DFT results

Crystal	Symmetry	Case	Functional	Computed smallest direct gap [eV]
Sr₂AlAsO₆	#225	uniaxial strain ε = -1% along [111]	DFT-HSE06	3.365
Mg₂GeSiSb₄	#82	-	DD-r²SCANH	1.316
Ti₂Pt₂GePb	#160	-	DFT-HSE06	1.533
magnesium beryllium zinc sulfide (MgBeZn₄S₆)	#156	-	DFT-HSE06	3.704